First-principles data

Li2Ga intermetallic (space group P-62m) (fixed Ag2Ga cell) was studied in PBEsol, where its N(EF) equals 0.403 states/eV per atom.

CrReO6 (chromium rhenium oxide) (space group P4/mmm) was studied in r2SCAN, where its N(EF) equals 0.289 states/eV per atom.

Within r2SCAN, Ni2GeSi (space group Pmc21) (-3.6% uniaxial strain along [100]) is found to have a N(EF) of 0.299 states/eV per atom.

BaMnPbBi intermetallic (space group Imm2) was studied in r2SCAN, where its N(EF) equals 0.581 states/eV per atom, its spin polarization P close to the Fermi level equals -7.96 % and its largest local magnetic moment (spin contribution) equals 4.235 μ_B.

Within revPBE, Ge3Sn3Si2 (space group Cm) (at 3 GPa) is found to have a N(EF) of 0.026 states/eV per atom.

Pd5Co3Ni2 intermetallic (space group Cmmm) was studied in PBEsol, where its N(EF) equals 1.427 states/eV per atom, its spin polarization P close to the Fermi level equals -78.74 % and its largest local magnetic moment (spin contribution) equals 1.961 μ_B.

Within AM05, cubic perovskite SrNbO3 ((001)-plane biaxial strain: +2.4%, cell clamped out of plane) (remark: doubtful: the k-mesh, or the interpolation on it, may be too coarse) is found to have a N(EF) of 0.267 states/eV per atom.

NbW intermetallic (space group Cmmm) was studied in PW91, where its N(EF) equals 0.599 states/eV per atom and its mean Fermi velocity ⟨vF⟩ equals 7.882 10⁵ m/s.

Within PBE, BaRbFe4As4 (barium rubidium iron arsenide) (space group Cmmm) (alternating spin-up and spin-down (001) planes) is found to have a N(EF) of 0.544 states/eV per atom, a largest local magnetic moment (spin contribution) of 1.520 μ_B and a relative energy vs. the run started from ferromagnetic order of -53.35 meV per Fe atom.

ErZrC2 (erbium zirconium carbide) (space group R-3m) was studied in r2SCAN, where its N(EF) equals 0.455 states/eV per atom, its mean Fermi velocity ⟨vF⟩ equals 6.506 10⁵ m/s, its spin polarization P close to the Fermi level equals -6.18 % and its largest local magnetic moment (spin contribution) equals 2.997 μ_B.

Ir2TlPb2 intermetallic (space group P-3m1) was studied in PBE, where its N(EF) equals 0.318 states/eV per atom.

Pr2MnTiO6 (praseodymium manganese titanium oxide) (space group Fm-3m) was studied in PBEsol+U (remark: not the ground state), where its N(EF) equals 1.389 states/eV per atom, its spin polarization P close to the Fermi level equals 100 % and its largest local magnetic moment (spin contribution) equals 3.724 μ_B.

Within r2SCAN, YInN2 (space group P4/mmm) (+2% biaxial strain in the (001) plane, other dimensions held) is found to have a N(EF) of 0.010 states/eV per atom, an energy relative to the unstrained structure of 12.15 meV per atom and an average of the two in-plane principal stresses (tension taken as positive) of 7.011 GPa.

Within PBE, GeSnC (space group P3m1) is found to have a N(EF) of 0.351 states/eV per atom.

TaMn intermetallic (space group Cmmm) was studied in PBE, where its N(EF) equals 0.997 states/eV per atom, its mean Fermi velocity ⟨vF⟩ equals 4.062 10⁵ m/s, its spin polarization P close to the Fermi level equals 39.58 % and its largest local magnetic moment (spin contribution) equals 0.844 μ_B.

Within PBE, PtPdNi2Si4 (platinum palladium nickel silicide) (space group Pm) is found to have a N(EF) of 0.377 states/eV per atom.

TaGe (tantalum germanide) (space group P63/mmc) (under 4.5 GPa pressure) was studied in LDA, where its N(EF) equals 0.472 states/eV per atom.

FeCoNi intermetallic (space group I4mm) (under 16 GPa pressure) was studied in PBEsol, where its N(EF) equals 1.172 states/eV per atom, its mean Fermi velocity ⟨vF⟩ equals 2.680 10⁵ m/s, its spin polarization P close to the Fermi level equals -65.39 % and its largest local magnetic moment (spin contribution) equals 2.434 μ_B.

Within PBE+U, CaZrC4 (calcium zirconium carbide) (space group P-1) is found to have a N(EF) of 0.244 states/eV per atom.

Mn2FeCo intermetallic (space group P4/mmm) (-2% uniaxial deformation along [001]) was studied in revPBE, where its N(EF) equals 0.801 states/eV per atom, its mean Fermi velocity ⟨vF⟩ equals 2.584 10⁵ m/s, its spin polarization P close to the Fermi level equals 79.50 %, its largest local magnetic moment (spin contribution) equals 2.601 μ_B, its energy relative to the unstrained structure equals 1.975 meV per atom and its uniaxial stress (+ tensile, − compressive) equals -3.258 GPa.

Within GFN1-xTB (tight binding), CSi3 (space group P-4m2) (under 9 GPa pressure) is found to have a N(EF) of 0.116 states/eV per atom.

SnPtTe4 (space group C2/m) was studied in LDA (VWN), where its N(EF) equals 0.433 states/eV per atom.

Mn (space group Fm-3m) (initially FCC) was studied in rSCAN, where its N(EF) equals 1.340 states/eV per atom and its mean Fermi velocity ⟨vF⟩ equals 4.332 10⁵ m/s.

RuSi2 (ruthenium silicide) (space group Fm-3m) was studied in LDA, where its N(EF) equals 0.852 states/eV per atom.

Cu3CoNi2P3 (space group Amm2) (-1.5% biaxial strain in the (010) plane) was studied in vdW-DF-C09, where its N(EF) equals 0.503 states/eV per atom, its energy relative to the unstrained structure equals 3.578 meV per atom and its average of the two in-plane principal stresses (tension taken as positive) equals -3.239 GPa.

CuZnInSb2 (copper zinc indium antimonide) (space group Pmmm) (under 1.5 GPa pressure) was studied in LDA (remark: doubtful), where its N(EF) equals 0.439 states/eV per atom.

RuPd3 intermetallic (space group P-6m2) (under 2 GPa pressure) was studied in LAK, where its N(EF) equals 1.410 states/eV per atom.

Within PBE, a two-dimensional crystal of V2O2ClBr is found to have a N(EF) of 0.859 states/eV per atom, a spin polarization P close to the Fermi level of 100 % and a largest local magnetic moment (spin contribution) of 1.856 μ_B.

Within revPBE, a sheet of WReO6 is found to have a N(EF) of 0.225 states/eV per atom.

CuO (space group Fm-3m) was studied in r2SCAN, where its N(EF) equals 0.717 states/eV per atom and its mean Fermi velocity ⟨vF⟩ equals 4.724 10⁵ m/s.

HfSiN2 (space group P-6m2) was studied in PBEsol, where its N(EF) equals 0.111 states/eV per atom.

YGa2 intermetallic (space group P6/mmm) was studied in PBEsol (remark: doubtful), where its N(EF) equals 0.433 states/eV per atom and its mean Fermi velocity ⟨vF⟩ equals 6.196 10⁵ m/s.